DFT results

Calculations on a Ga atom (neighbours O at 1.82, 1.86, 1.86 and 1.87 Å; nearest metal Ga at 3.11 Å; 4.95 Å from the defect) at an O vacancy with one H 2.1 Å away (charge 0; as H on metal; the missing O was bonded to 3 Ga; the metals nearest to the vacant site are Ga at 1.1 Å, Ga at 1.8 Å, Ga at 3.0 Å, Ga at 3.5 Å and Ga at 3.7 Å) in amorphous Ga2O3 with LAK on r2SCAN geometries (remark: not checked against measurements; a learned potential made the glass; the isotropic part lacks core polarization; this form is never the stable one in HSE06) yield an isotropic ⁶⁹Ga hyperfine coupling of 11.6 MHz, a principal ⁶⁹Ga hyperfine value (smallest in size) of 10.9 MHz, a principal ⁶⁹Ga hyperfine value (middle in size) of 11.1 MHz and a principal ⁶⁹Ga hyperfine value (largest in size) of 12.7 MHz.
Calculations on a Ga atom (neighbours O at 1.84, 1.85 and 1.87 Å; nearest metal Zn at 2.69 Å; 1.87 Å from the defect) with the most spin in its sphere at an O vacancy holding one H (charge 0; as H on metal; the missing O was bonded to 2 Ga and 1 Zn; nearest metals Zn at 1.7 Å, Ga at 1.9 Å, Ga at 1.9 Å, Ga at 3.1 Å and Zn at 3.3 Å) in amorphous In-Ga-Zn-O (In:Ga:Zn = 1:2:1) with r²SCAN (remark: not checked against measurements; a learned potential made the glass; it may ionize in a larger cell; this method's Ga and In couplings were 30 to 70% too small in two measured radicals; the isotropic part lacks core polarization; this form is never the stable one in HSE06) yield an isotropic ⁶⁹Ga hyperfine coupling of 2092 MHz, a principal ⁶⁹Ga hyperfine value (smallest in size) of 2033 MHz, a principal ⁶⁹Ga hyperfine value (middle in size) of 2035 MHz and a principal ⁶⁹Ga hyperfine value (largest in size) of 2207 MHz.
With r²SCAN, we obtain for a Ga atom (neighbours O at 1.81, 1.83 and 1.83 Å; nearest metal Zn at 2.91 Å; 1.77 Å from the defect) with the most spin in its sphere at an O vacancy with one H 4.0 Å away (charge 0; as H on metal; the missing O was bonded to 2 In and 2 Zn; the metals nearest to the vacant site are Ga at 1.8 Å, In at 2.0 Å, Zn at 2.1 Å, Zn at 2.8 Å and Zn at 3.3 Å) in amorphous In-Ga-Zn-O (In:Ga:Zn = 1:1:2) (remark: not checked against measurements; a learned potential made the glass; this method's Ga and In couplings were 30 to 70% too small in two measured radicals; the isotropic part lacks core polarization; this form is never the stable one in HSE06) an isotropic ⁶⁹Ga hyperfine coupling of 811 MHz, a principal ⁶⁹Ga hyperfine value (smallest in size) of 757 MHz, a principal ⁶⁹Ga hyperfine value (middle in size) of 760 MHz and a principal ⁶⁹Ga hyperfine value (largest in size) of 917 MHz.
Calculations on a Ga atom (neighbours O at 1.80, 1.81, 1.87 and 1.94 Å; nearest metal Zn at 3.11 Å; 3.86 Å from the defect) at an O vacancy holding one H (charge 0; as H on metal; the missing O was bonded to 2 Ga and 2 Zn; nearest metals Ga at 1.7 Å, Ga at 1.9 Å, Zn at 2.2 Å, Zn at 2.4 Å and Zn at 3.5 Å) in amorphous Ga-Zn oxide (Ga:Zn = 1:1) with r²SCAN (remark: not checked against measurements; a learned potential made the glass; this method's Ga and In couplings were 30 to 70% too small in two measured radicals; the isotropic part lacks core polarization; this form is never the stable one in HSE06) yield an isotropic ⁶⁹Ga hyperfine coupling of 68.4 MHz, a principal ⁶⁹Ga hyperfine value (smallest in size) of 65.5 MHz, a principal ⁶⁹Ga hyperfine value (middle in size) of 65.8 MHz and a principal ⁶⁹Ga hyperfine value (largest in size) of 74.0 MHz.
With HSE06 on r2SCAN geometries, we obtain for a Ga atom (neighbours O at 1.86, 1.87 and 1.87 Å; nearest metal Ga at 2.75 Å; 1.97 Å from the defect) with the most spin in its sphere at an O vacancy holding one H (charge 0; as H on metal; the missing O was bonded to 3 Ga; nearest metals Ga at 1.7 Å, Ga at 2.0 Å, Ga at 2.0 Å, Zn at 3.5 Å and Ga at 3.5 Å) in amorphous gallium zinc oxide with an atomic Ga:Zn ratio of 2:1 (remark: not checked against measurements; a learned potential made the glass; this method's Ga and In couplings were 30 to 70% too small in two measured radicals; the isotropic part lacks core polarization; this form is never the stable one in HSE06) an isotropic ⁶⁹Ga hyperfine coupling of 2200 MHz, a principal ⁶⁹Ga hyperfine value (smallest in size) of 2133 MHz, a principal ⁶⁹Ga hyperfine value (middle in size) of 2137 MHz and a principal ⁶⁹Ga hyperfine value (largest in size) of 2328 MHz.
Calculations on the metal with the most spin at an O vacancy holding one H (charge 0; with one electron trapped on metals) in amorphous In-Ga-Zn oxide (In:Ga:Zn = 2:3:1) with r²SCAN (remark: not checked against measurements; a learned potential made the glass; this method's Ga and In couplings were 30 to 70% too small in two measured radicals; the isotropic part lacks core polarization; such forms are almost never the stable ones; some sites may ionize in a larger cell; some sites have a separate and much higher structure than the next lower charge's) yield an isotropic ⁶⁹Ga hyperfine coupling (mean over 13 sites where that is Ga) of 2071 MHz, an isotropic ⁶⁹Ga hyperfine coupling (lowest of 13 sites where that is Ga) of 894 MHz, an isotropic ⁶⁹Ga hyperfine coupling (highest of 13 sites where that is Ga) of 3389 MHz and a scatter (1σ) of the isotropic ⁶⁹Ga hyperfine coupling (over 13 sites where that is Ga) of 897 MHz.
Calculations on a Ga atom (neighbours O at 1.83, 1.86, 1.87 and 1.90 Å; nearest metal In at 3.12 Å; 5.82 Å from the defect) at an O vacancy holding one H (charge 0; as H on metal; the missing O was bonded to 1 In and 2 Ga; nearest metals Ga at 1.8 Å, In at 2.1 Å, Ga at 2.8 Å, In at 3.5 Å and Ga at 3.7 Å) in amorphous indium gallium oxide with an atomic In:Ga ratio of 1:1 with HSE06 on r2SCAN geometries (remark: not checked against measurements; a learned potential made the glass; it may ionize in a larger cell; this method's Ga and In couplings were 30 to 70% too small in two measured radicals; the isotropic part lacks core polarization; this form is never the stable one in HSE06) yield an isotropic ⁶⁹Ga hyperfine coupling of 104 MHz, a principal ⁶⁹Ga hyperfine value (smallest in size) of 101 MHz, a principal ⁶⁹Ga hyperfine value (middle in size) of 102 MHz and a principal ⁶⁹Ga hyperfine value (largest in size) of 108 MHz.
With r²SCAN, we obtain for a Ga atom (neighbours O at 1.81, 1.84, 1.86 and 1.87 Å; nearest metal Ga at 2.93 Å; 7.22 Å from the defect) at an O vacancy holding one H (charge 0; as H on metal; the missing O was bonded to 4 Ga; nearest metals Ga at 1.7 Å, Ga at 2.0 Å, Ga at 2.1 Å, Ga at 2.1 Å and Ga at 3.3 Å) in amorphous indium gallium oxide with an atomic In:Ga ratio of 1:2 (remark: not checked against measurements; a learned potential made the glass; this method's Ga and In couplings were 30 to 70% too small in two measured radicals; the isotropic part lacks core polarization; this form is never the stable one in HSE06) an isotropic ⁶⁹Ga hyperfine coupling of 55.2 MHz, a principal ⁶⁹Ga hyperfine value (smallest in size) of 52.4 MHz, a principal ⁶⁹Ga hyperfine value (middle in size) of 52.6 MHz and a principal ⁶⁹Ga hyperfine value (largest in size) of 60.4 MHz.